Relaxed structures from a DFT study of B on C's site at the C core of the 90° Shockley partial in SiC (F-43m)

They can include metastable forms and reference structures, such as a clean host or a free molecule. Learned potentials proposed many of the starting structures, and made any amorphous part.

The defect in the perfect supercell (BC287Si288, charge +1), relaxed in r2SCAN with forces of up to 0.17 eV/Å left:
576
Lattice="16.0065 -15.0911 0 16.0065 15.0911 0 0 0 12.3218" pbc="T T T"
C 16.01 -13.204 0.001
Si 17.788 -12.575 0.001
C 12.449 -10.691 0
C 17.785 -10.689 0
Si 14.229 -10.061 0.001
Si 19.563 -10.06 0.001
C 8.892 -8.176 0
C 14.226 -8.175 0
C 19.561 -8.174 0
Si 10.671 -7.547 0
Si 16.005 -7.545 0
Si 21.336 -7.544 0.003
C 10.67 -5.66 0
C 16.003 -5.659 0
C 21.334 -5.659 0.002
Si 7.115 -5.031 0
Si 12.448 -5.031 0
Si 17.78 -5.03 0
Si 23.106 -5.025 0.012
C 7.116 -3.143 0
C 12.448 -3.143 0
C 17.779 -3.144 0
C 23.081 -3.141 0.023
C 28.499 -3.142 0.02
Si 3.563 -2.514 0.001
Si 8.893 -2.515 0
Si 14.226 -2.515 0
Si 19.555 -2.515 0.001
C 3.561 -0.627 0.001
C 8.893 -0.626 0
C 14.226 -0.628 0
C 19.559 -0.629 0
C 24.891 -0.608 0.011
C 30.245 -0.628 0.002
Si 0.01 0.002 0.002
Si 5.338 0.001 0.001
Si 10.671 0 0
Si 16.005 0.001 0
Si 21.337 0 0.001
Si 26.679 -0.01 0.003
C 5.337 1.889 0
C 10.671 1.891 0
C 16.006 1.887 0
C 21.34 1.886 0
C 26.678 1.885 0.001
Si 7.114 2.515 0.001
Si 12.451 2.515 0
Si 17.784 2.516 0
Si 23.116 2.514 0.001
Si 28.459 2.513 0.001
C 7.114 4.406 0
C 12.451 4.406 0
C 17.785 4.402 0
C 23.12 4.401 0
Si 8.892 5.028 0.002
Si 14.232 5.032 0
Si 19.563 5.031 0
Si 24.898 5.028 0.001
C 8.893 6.926 0
C 14.231 6.919 0
C 19.565 6.917 0
Si 10.674 7.535 0.003
Si 16.012 7.547 0
Si 21.343 7.546 0
C 10.678 9.443 0.009
C 16.012 9.433 0.001
C 21.344 9.432 0
Si 12.469 10.066 0.004
Si 17.791 10.062 0.001
C 17.793 11.948 0.001
Si 14.256 12.576 0.011
Si 24.861 -2.529 0.061
Si 15.119 -12.576 1.541
C 15.117 -10.69 1.541
C 20.453 -10.688 1.54
Si 11.56 -10.062 1.541
Si 16.895 -10.06 1.541
C 11.559 -8.175 1.54
C 16.893 -8.175 1.54
C 22.23 -8.172 1.541
Si 8.003 -7.547 1.541
Si 13.338 -7.546 1.541
Si 18.67 -7.545 1.541
Si 24.005 -7.542 1.546
C 8.004 -5.659 1.54
C 13.336 -5.659 1.54
C 18.668 -5.659 1.541
C 24.007 -5.656 1.543
Si 9.781 -5.031 1.54
Si 15.114 -5.03 1.54
Si 20.443 -5.029 1.543
C 4.451 -3.143 1.541
C 9.782 -3.143 1.54
C 15.113 -3.143 1.54
C 20.434 -3.143 1.548
Si 6.228 -2.515 1.541
Si 11.559 -2.515 1.54
Si 16.89 -2.515 1.54
Si 27.571 -2.517 1.543
C 0.896 -0.628 1.542
C 6.227 -0.627 1.54
C 11.56 -0.627 1.54
C 16.892 -0.628 1.54
C 22.223 -0.627 1.545
C 27.569 -0.631 1.541
Si 2.673 0.001 1.541
Si 8.004 0 1.541
Si 13.338 0 1.54
Si 18.67 0.001 1.54
Si 29.349 -0.001 1.541
C 2.67 1.888 1.541
C 8.004 1.889 1.54
C 13.338 1.889 1.54
C 18.672 1.887 1.54
C 24.006 1.891 1.543
C 29.347 1.885 1.541
Si 4.447 2.516 1.541
Si 9.782 2.515 1.541
Si 15.118 2.516 1.54
Si 20.449 2.516 1.54
Si 25.787 2.513 1.543
C 9.782 4.406 1.54
C 15.118 4.403 1.54
C 20.452 4.402 1.54
C 25.788 4.401 1.54
Si 6.223 5.032 1.542
Si 11.561 5.029 1.54
Si 16.897 5.031 1.54
Si 22.229 5.031 1.54
C 11.563 6.921 1.542
C 16.898 6.917 1.54
C 22.232 6.917 1.54
Si 13.346 7.547 1.542
Si 18.677 7.546 1.54
C 13.346 9.431 1.544
C 18.678 9.432 1.541
Si 15.127 10.062 1.543
Si 20.456 10.061 1.54
C 15.136 11.947 1.548
Si 16.909 12.577 1.545
Si 25.783 -5.025 1.555
C 25.786 -3.142 1.579
Si 22.206 -2.514 1.554
Si 23.998 0.003 1.554
C 16.008 -13.205 3.081
Si 17.786 -12.575 3.081
C 12.449 -10.691 3.081
C 17.785 -10.689 3.081
Si 14.228 -10.061 3.081
Si 19.562 -10.06 3.081
C 8.892 -8.175 3.08
C 14.226 -8.175 3.081
C 19.562 -8.173 3.081
Si 10.67 -7.546 3.081
Si 16.004 -7.545 3.081
Si 21.338 -7.544 3.082
C 10.67 -5.659 3.08
C 16.002 -5.659 3.081
C 21.338 -5.658 3.081
Si 7.115 -5.031 3.08
Si 12.448 -5.03 3.08
Si 17.779 -5.029 3.081
Si 23.114 -5.027 3.084
C 7.117 -3.144 3.08
C 12.447 -3.143 3.08
C 17.775 -3.143 3.082
C 23.113 -3.141 3.085
C 28.462 -3.145 3.083
Si 3.564 -2.515 3.082
Si 8.893 -2.515 3.08
Si 14.224 -2.515 3.08
Si 19.549 -2.514 3.084
Si 24.894 -2.515 3.097
C 3.561 -0.628 3.081
C 8.893 -0.627 3.08
C 14.225 -0.627 3.08
C 19.556 -0.627 3.082
C 24.895 -0.627 3.085
C 30.238 -0.63 3.081
Si 0.004 0 3.081
Si 5.338 0.001 3.081
Si 10.671 0 3.08
Si 16.004 0.001 3.08
Si 21.332 0.003 3.083
Si 26.677 -0.001 3.082
C 5.337 1.888 3.081
C 10.671 1.889 3.08
C 16.005 1.888 3.08
C 21.338 1.888 3.081
C 26.677 1.885 3.081
Si 7.114 2.516 3.081
Si 12.449 2.515 3.08
Si 17.783 2.516 3.08
Si 23.115 2.518 3.084
Si 28.457 2.514 3.081
C 7.114 4.403 3.081
C 12.45 4.404 3.08
C 17.785 4.402 3.08
C 23.119 4.403 3.081
Si 8.891 5.032 3.082
Si 14.23 5.031 3.081
Si 19.563 5.032 3.08
Si 24.898 5.03 3.081
C 8.893 6.919 3.081
C 14.231 6.917 3.081
C 19.565 6.917 3.08
Si 10.671 7.547 3.084
Si 16.011 7.546 3.081
Si 21.342 7.546 3.08
C 10.674 9.431 3.083
C 16.012 9.431 3.082
C 21.344 9.432 3.08
Si 12.454 10.062 3.082
Si 17.791 10.061 3.081
C 17.794 11.947 3.083
Si 14.235 12.575 3.082
Si 15.118 -12.576 4.621
C 15.117 -10.69 4.621
C 20.453 -10.688 4.621
Si 11.56 -10.061 4.621
Si 16.895 -10.06 4.621
C 11.559 -8.175 4.621
C 16.894 -8.174 4.621
C 22.23 -8.173 4.621
Si 8.003 -7.546 4.621
Si 13.337 -7.546 4.621
Si 18.671 -7.545 4.621
Si 24.007 -7.543 4.621
C 8.004 -5.659 4.621
C 13.336 -5.659 4.621
C 18.67 -5.658 4.621
C 24.009 -5.657 4.621
Si 9.782 -5.03 4.621
Si 15.113 -5.03 4.621
Si 20.446 -5.028 4.62
Si 25.788 -5.028 4.621
C 4.453 -3.144 4.621
C 9.782 -3.143 4.621
C 15.111 -3.143 4.621
C 20.443 -3.142 4.621
C 25.788 -3.144 4.621
Si 6.229 -2.515 4.621
Si 11.559 -2.515 4.621
Si 16.887 -2.514 4.621
Si 22.22 -2.513 4.62
Si 27.569 -2.516 4.621
C 0.893 -0.629 4.621
C 6.228 -0.628 4.621
C 11.559 -0.627 4.621
C 16.89 -0.628 4.621
C 22.225 -0.626 4.621
C 27.567 -0.63 4.621
Si 2.671 0.001 4.621
Si 8.004 0.001 4.621
Si 13.337 0.001 4.621
Si 18.667 0.002 4.621
Si 24.003 0.003 4.621
Si 29.347 -0.001 4.621
C 2.669 1.887 4.621
C 8.004 1.888 4.621
C 13.338 1.889 4.621
C 18.671 1.888 4.621
C 24.007 1.888 4.621
C 29.346 1.885 4.621
Si 4.447 2.516 4.621
Si 9.781 2.516 4.621
Si 15.117 2.516 4.621
Si 20.448 2.518 4.621
Si 25.787 2.515 4.621
C 9.782 4.404 4.621
C 15.118 4.402 4.621
C 20.452 4.403 4.621
C 25.788 4.401 4.621
Si 6.223 5.032 4.621
Si 11.561 5.031 4.621
Si 16.897 5.031 4.621
Si 22.229 5.032 4.621
C 11.563 6.917 4.621
C 16.898 6.917 4.621
C 22.232 6.917 4.621
Si 13.342 7.546 4.621
Si 18.677 7.546 4.621
C 13.343 9.432 4.621
C 18.679 9.432 4.621
Si 15.123 10.061 4.621
Si 20.456 10.061 4.621
C 15.124 11.947 4.621
Si 16.903 12.576 4.621
Si 24.894 -2.515 6.144
C 16.008 -13.205 6.161
Si 17.787 -12.575 6.16
C 12.449 -10.691 6.161
C 17.785 -10.689 6.161
Si 14.228 -10.061 6.161
Si 19.562 -10.06 6.16
C 8.892 -8.175 6.161
C 14.226 -8.175 6.161
C 19.562 -8.173 6.161
Si 10.671 -7.546 6.161
Si 16.004 -7.545 6.16
Si 21.338 -7.544 6.159
C 10.67 -5.659 6.161
C 16.002 -5.659 6.161
C 21.338 -5.657 6.16
Si 7.115 -5.031 6.161
Si 12.448 -5.03 6.161
Si 17.779 -5.029 6.16
Si 23.114 -5.027 6.157
C 7.117 -3.144 6.161
C 12.447 -3.143 6.161
C 17.775 -3.143 6.159
C 23.113 -3.141 6.157
C 28.462 -3.145 6.159
Si 3.564 -2.514 6.16
Si 8.893 -2.515 6.161
Si 14.224 -2.514 6.161
Si 19.549 -2.514 6.157
C 3.561 -0.628 6.16
C 8.894 -0.627 6.161
C 14.226 -0.627 6.161
C 19.556 -0.627 6.16
C 24.895 -0.627 6.157
C 30.238 -0.629 6.161
Si 0.004 0 6.16
Si 5.338 0.001 6.16
Si 10.671 0 6.161
Si 16.004 0.001 6.161
Si 21.333 0.003 6.158
Si 26.677 -0.001 6.16
C 5.337 1.888 6.161
C 10.671 1.889 6.161
C 16.005 1.888 6.161
C 21.338 1.889 6.16
C 26.677 1.885 6.161
Si 7.114 2.516 6.16
Si 12.45 2.516 6.161
Si 17.783 2.517 6.161
Si 23.115 2.518 6.157
Si 28.457 2.514 6.161
C 7.114 4.404 6.161
C 12.45 4.404 6.161
C 17.785 4.402 6.161
C 23.119 4.403 6.161
Si 8.891 5.032 6.159
Si 14.231 5.031 6.161
Si 19.563 5.032 6.161
Si 24.898 5.03 6.16
C 8.893 6.919 6.16
C 14.231 6.917 6.16
C 19.565 6.917 6.161
Si 10.671 7.547 6.157
Si 16.011 7.546 6.16
Si 21.343 7.546 6.161
C 10.674 9.431 6.158
C 16.012 9.431 6.16
C 21.345 9.432 6.161
Si 12.454 10.062 6.159
Si 17.791 10.062 6.16
C 17.794 11.947 6.159
Si 14.236 12.576 6.16
Si 15.12 -12.576 7.7
C 15.117 -10.69 7.701
C 20.453 -10.688 7.701
Si 11.56 -10.062 7.7
Si 16.895 -10.06 7.7
C 11.559 -8.175 7.701
C 16.894 -8.174 7.701
C 22.23 -8.172 7.7
Si 8.003 -7.547 7.701
Si 13.338 -7.546 7.701
Si 18.671 -7.545 7.7
Si 24.006 -7.543 7.695
C 8.004 -5.659 7.702
C 13.336 -5.659 7.701
C 18.668 -5.659 7.7
C 24.007 -5.656 7.698
Si 9.782 -5.031 7.701
Si 15.114 -5.03 7.701
Si 20.443 -5.028 7.698
Si 25.784 -5.025 7.687
C 4.451 -3.143 7.701
C 9.782 -3.143 7.702
C 15.113 -3.143 7.701
C 20.434 -3.143 7.693
C 25.786 -3.142 7.662
Si 6.228 -2.515 7.701
Si 11.559 -2.515 7.701
Si 16.89 -2.514 7.701
Si 22.206 -2.514 7.687
Si 27.571 -2.517 7.699
C 0.896 -0.628 7.7
C 6.227 -0.627 7.701
C 11.56 -0.627 7.702
C 16.892 -0.628 7.701
C 22.223 -0.627 7.697
C 27.569 -0.631 7.7
Si 2.673 0.002 7.7
Si 8.004 0 7.7
Si 13.338 0.001 7.702
Si 18.67 0.001 7.701
Si 23.998 0.002 7.687
Si 29.35 -0.001 7.701
C 2.67 1.888 7.701
C 8.004 1.889 7.701
C 13.338 1.889 7.701
C 18.672 1.887 7.701
C 24.007 1.891 7.699
C 29.347 1.885 7.701
Si 4.448 2.517 7.7
Si 9.782 2.515 7.7
Si 15.118 2.516 7.701
Si 20.45 2.516 7.701
Si 25.787 2.513 7.699
C 9.783 4.406 7.701
C 15.118 4.403 7.701
C 20.452 4.402 7.701
C 25.788 4.401 7.701
Si 6.223 5.032 7.699
Si 11.562 5.029 7.701
Si 16.897 5.032 7.701
Si 22.229 5.031 7.701
C 11.563 6.921 7.699
C 16.898 6.918 7.701
C 22.232 6.917 7.702
Si 13.346 7.547 7.7
Si 18.677 7.547 7.701
C 13.346 9.431 7.698
C 18.678 9.433 7.701
Si 15.127 10.062 7.698
Si 20.456 10.062 7.701
C 15.136 11.948 7.693
Si 16.909 12.577 7.697
C 16.011 -13.203 9.241
Si 17.789 -12.574 9.241
C 12.449 -10.691 9.241
C 17.786 -10.688 9.241
Si 14.229 -10.061 9.241
Si 19.563 -10.059 9.24
C 8.892 -8.176 9.242
C 14.227 -8.175 9.241
C 19.561 -8.174 9.241
Si 10.671 -7.547 9.241
Si 16.005 -7.545 9.241
Si 21.336 -7.544 9.238
C 10.67 -5.659 9.242
C 16.003 -5.659 9.241
C 21.334 -5.659 9.239
Si 7.115 -5.031 9.241
Si 12.448 -5.031 9.241
Si 17.78 -5.03 9.241
Si 23.106 -5.025 9.229
C 7.116 -3.143 9.242
C 12.448 -3.143 9.242
C 17.779 -3.144 9.241
C 23.081 -3.141 9.218
C 28.499 -3.142 9.222
Si 3.563 -2.514 9.241
Si 8.893 -2.515 9.241
Si 14.226 -2.515 9.242
Si 19.555 -2.515 9.24
Si 24.861 -2.53 9.18
C 3.561 -0.627 9.241
C 8.893 -0.626 9.242
C 14.226 -0.627 9.242
C 19.56 -0.628 9.241
C 24.892 -0.608 9.231
C 30.245 -0.628 9.239
Si 0.01 0.002 9.24
Si 5.338 0.001 9.241
Si 10.671 0 9.241
Si 16.005 0.001 9.242
Si 21.337 0 9.24
Si 26.679 -0.01 9.239
C 5.338 1.889 9.241
C 10.671 1.891 9.242
C 16.006 1.888 9.242
C 21.34 1.886 9.241
C 26.678 1.885 9.241
Si 7.115 2.515 9.24
Si 12.451 2.515 9.242
Si 17.784 2.516 9.242
Si 23.116 2.514 9.24
Si 28.459 2.513 9.24
C 7.114 4.406 9.241
C 12.451 4.406 9.241
C 17.785 4.403 9.242
C 23.12 4.401 9.242
Si 8.892 5.028 9.239
Si 14.232 5.032 9.241
Si 19.563 5.031 9.242
Si 24.898 5.027 9.241
C 8.893 6.926 9.241
C 14.231 6.919 9.241
C 19.565 6.917 9.242
Si 10.674 7.535 9.238
Si 16.012 7.547 9.241
Si 21.343 7.546 9.241
C 10.678 9.443 9.232
C 16.012 9.433 9.241
C 21.344 9.432 9.242
Si 12.469 10.066 9.238
Si 17.791 10.062 9.241
C 17.793 11.949 9.24
Si 14.256 12.576 9.231
Si 15.125 -12.574 10.782
C 15.118 -10.688 10.782
C 20.453 -10.687 10.782
Si 11.561 -10.064 10.782
Si 16.897 -10.06 10.782
C 11.559 -8.176 10.782
C 16.894 -8.174 10.782
C 22.228 -8.169 10.781
Si 8.003 -7.547 10.782
Si 13.338 -7.547 10.782
Si 18.672 -7.544 10.781
C 8.004 -5.659 10.782
C 13.337 -5.659 10.782
C 18.67 -5.659 10.782
C 23.998 -5.648 10.781
Si 25.789 -5.097 10.781
Si 9.782 -5.031 10.782
Si 15.115 -5.03 10.782
Si 20.446 -5.029 10.781
C 4.451 -3.143 10.782
C 9.782 -3.143 10.782
C 15.114 -3.144 10.782
C 20.444 -3.144 10.782
B 25.789 -3.061 10.782
Si 6.228 -2.515 10.782
Si 11.56 -2.516 10.782
Si 16.891 -2.515 10.782
Si 22.223 -2.516 10.782
Si 27.643 -2.53 10.782
C 0.896 -0.627 10.782
C 6.227 -0.627 10.782
C 11.56 -0.626 10.782
C 16.893 -0.628 10.782
C 22.227 -0.631 10.782
C 27.581 -0.608 10.782
Si 2.674 0.002 10.782
Si 8.005 0 10.782
Si 13.339 0 10.782
Si 18.671 0 10.781
Si 24.005 -0.009 10.782
Si 29.366 0.002 10.782
C 2.671 1.889 10.782
C 8.005 1.891 10.782
C 13.339 1.889 10.782
C 18.673 1.887 10.782
C 24.008 1.886 10.782
C 29.35 1.891 10.782
Si 4.449 2.516 10.782
Si 9.782 2.515 10.781
Si 15.118 2.516 10.782
Si 20.45 2.516 10.782
Si 25.788 2.508 10.782
C 9.783 4.409 10.781
C 15.118 4.403 10.782
C 20.452 4.402 10.782
C 25.788 4.399 10.782
Si 6.224 5.029 10.781
Si 11.563 5.028 10.781
Si 16.898 5.032 10.782
Si 22.23 5.03 10.782
C 11.562 6.926 10.781
C 16.898 6.918 10.782
C 22.232 6.917 10.782
Si 7.999 7.535 10.781
Si 13.348 7.548 10.782
Si 18.677 7.547 10.782
C 13.346 9.435 10.782
C 18.678 9.433 10.782
Si 15.128 10.064 10.782
Si 20.456 10.062 10.782
C 15.131 11.949 10.782
Si 16.908 12.578 10.782
